substitutional Ti on the Al site at the 180° domain wall lying in the (10-10) plane of wurtzite AlN, IDB* boundary (zigzag), defect carrying charge +1, sheet density of one defect per 93 Å², wall translated with a flat profile by PBEsol on r²SCAN+rVV10 geometries (remark: not checked against measurements) -> barrier to domain-wall motion in the defect-free reference, same wall area 2.868 eV
gaseous GeH(vinyl), name: hydrido(vinyl)germanium by B2GP-PLYP-D3(BJ)//ωB97X-D3(BJ) (remark: not checked against measurements) -> IE_v 8.73 eV, adiabatic ionization potential with rearrangement of the cation 7.30 eV, E(neutral) − E(anion) with both at the neutral equilibrium geometry 0.83 eV, adiabatic EA 0.92 eV, anion vertical electron detachment energy (VEDE) 0.93 eV
amorphous oxide with a metal composition of In:Ga:Zn = 3:1:2, O atom (bonded to 1 Ga and 3 Zn at 1.97 to 2.04 Å), pristine structure from quench run 2 by DFT-r2SCAN (remark: such values missed their lab check; a learned potential made the glass) -> electric quadrupole coupling constant C_Q of the O-17 nucleus -2.15 MHz, asymmetry parameter η of the electric field gradient tensor 0.10
N on O's site near the interface of amorphous SiO2 on amorphous InGaZnO4 (model 2), 1.8 Å into the amorphous SiO2 from interface 1 by HISS (remark: one site in one model; shallow levels aren't counted) -> preferred charge state for a Fermi level at the valence band top of amorphous InGaZnO4 2 e, charge state of lowest formation energy at the conduction band minimum of amorphous InGaZnO4 -1 e